Simulation summary

Calculations on Rh3Co2Al5 [C2/m] with r2SCAN (remark: doubtful: it includes the strain energy of another functional's geometry) yield an energy of formation of -0.87 eV per atom.

Calculations on ordered Cd0.5Hg0.5Te0.875Se0.125 [P3m1, #156] with PBEsol yield a computed band gap of 0.00 eV.

Calculations on Ni2AuSn [Fm-3m] with PBEsol yield a lowest optical phonon at the zone centre (negative if imaginary) of 135.2 cm⁻¹.

With r2SCAN, we obtain for a thin film exposing the (001) face of titanium(IV) carbide (thickness: approx. 9 Å) a work function of 4.49 eV.